LaYAgZn (space group F-43m), (110) surface, 12.9 Å film by HSEsol => theoretical band gap 0.00 eV